DFT results

Within GGA-PBE, WVO4 (space group Cmmm) is found to have a ΔEf of -2.15 eV atom⁻¹. Within PBE+D3(BJ), Sb2Se3 (space group Pnma) (+2.25% biaxial strain in the (100) plane) is found to have a d_max from Sb to its first coordination shell of 3.190 angstrom and an εzz (z normal to the (100) plane) of -1.894 %.